rev-vdW-DF2 predicts that a two-dimensional crystal of MnPtS₄ in P2/m (1 layer) has a mean distance to the nearest neighbour of 2.351 Å, a height between the outermost atoms of 2.609 Å, a lattice constant a of 3.439 Å and a lattice constant b of 5.923 Å.

PBEsol gives a (111)-oriented surface of Ru in Fm3̄m (10.9 Å film) a mean distance to the nearest neighbour of 2.600 Å, a distance between the film's outermost nuclei of 8.556 Å and a shortest distance between two atoms of 2.585 Å.

PBEsol gives a (110)-oriented surface of TaW₃ in Fm3̄m (9.0 Å film) a mean distance to the nearest neighbour of 2.684 Å, a distance between the film's outermost nuclei of 6.762 Å and a shortest distance between two atoms of 2.655 Å.

PBEsol predicts that a (100)-oriented surface of MoPtNi in Imm2 (4.0 Å film) has a mean distance to the nearest neighbour of 2.453 Å, a distance between the film's outermost nuclei of 2.711 Å and a shortest distance between two atoms of 2.220 Å.

LDA gives a (001)-oriented surface of LaYO₃ in C2/m (11.4 Å film) a mean distance to the nearest neighbour of 2.246 Å, a distance between the film's outermost nuclei of 10.31 Å and a shortest distance between two atoms of 2.206 Å.

r2SCAN gives a (001)-oriented surface of cubic TaC (11.2 Å film) a mean distance to the nearest neighbour of 2.181 Å, a distance between the film's outermost nuclei of 9.075 Å and a shortest distance between two atoms of 2.101 Å.

PBE predicts that a (112̄0)-oriented surface of α-GeTe in R3m (4.2 Å film) has a mean distance to the nearest neighbour of 2.797 Å, a distance between the film's outermost nuclei of 2.195 Å and a shortest distance between two atoms of 2.797 Å.

PBE predicts that a (001)-oriented surface of Nb₂MnSi₆ in C222 (19.6 Å film) has a mean distance to the nearest neighbour of 2.508 Å, a distance between the film's outermost nuclei of 17.32 Å and a shortest distance between two atoms of 2.462 Å.